Calculated properties

According to PBE0-D3(BJ), gaseous RhF3 has a dipole moment of 2.39 D, a HOMO energy of -9.05 eV, a theoretical HOMO-LUMO gap of 3.88 eV, a zero-point energy of 15.4 kJ/mol and a standard entropy at 298 K of 317 J/(mol K).

According to rev-vdW-DF2, the bond scission of adsorbed CH2CHCC that gives CHCHCC* and H* on ruthenium (10-15) has a C-H distance in the transition state (breaking bond) of 1.57 Å, a magnitude of the transition state's imaginary frequency (rigid slab) of 941 cm-1, a net Bader charge on the adsorbate in the transition state of -1.00 e and a zero-point correction to the forward barrier of -0.18 eV.